Simulation summary

## Ba2Sr2Ca4Si3Ge (I4mm)
r²SCAN results
density: 3.247 g/cm³
mean distance to the nearest neighbour: 3.104 Å
lattice constant a: 7.086 Å
lattice constant c: 15.62 Å
mean distance from the Ca site to its 4 nearest neighbours: 3.048 Å

## trigonal AlAs2Ga5Sb4 (P3m1)
r²SCAN results
density: 5.202 g/cm³
mean distance to the nearest neighbour: 2.561 Å
lattice constant a: 4.241 Å
lattice constant c: 20.75 Å
mean distance from the As site to its 4 nearest neighbours: 2.531 Å

## orthorhombic Na2S2Se2SiZn (Fmm2), +2.4% equibiaxial strain in (010)
SCAN+rVV10 results
volume: 25 Å³ per atom

## tetragonal Al2GaInN4 (I-42m), +2.4% biaxial strain parallel to (001), zero out-of-plane strain
GGA-PBEsol results
energy relative to the unstrained cell: 15.37 meV/atom
mean in-plane stress, positive in tension: 8.711 GPa

## hexagonal AgSbSr (P6_3/mmc)
r²SCAN results
energy of formation: -0.9 eV per atom

## trigonal AlGa2Ni2 (P-3m1), +1% equibiaxial strain in (0001)
HSE12 results
lowest optical phonon at the zone centre (negative if imaginary): 151.3 cm⁻¹

## hexagonal B4YZr (P6/mmm), 2/2 superlattice
MACE-MPA-0 (machine-learned potential) results
energy of formation: -0.8 eV per atom

## tetragonal CoRu5W2 (I4/mmm)
PET-OMat-S (machine-learned potential) results
volume: 14 Å³ per atom

## In3Al2As3Bi2 (R3m)
rev-vdW-DF2 results
theoretical band gap: 0.0 eV

## tetragonal Ir2RhTa (P4/mmm)
HSE results
remark: doubtful: it includes the strain energy of another functional's geometry
energy of formation: -0.9 eV per atom

## rhombohedral CaGe2Ir (R-3m)
r²SCAN results
theoretical band gap: 0.0 eV

## L12 HfIr3, [001]–[110] shear strain: +1.5%
PET-OMat-S (machine-learned potential) results
energy relative to the unstrained cell: 2.205 meV/atom
shear stress: 3.014 GPa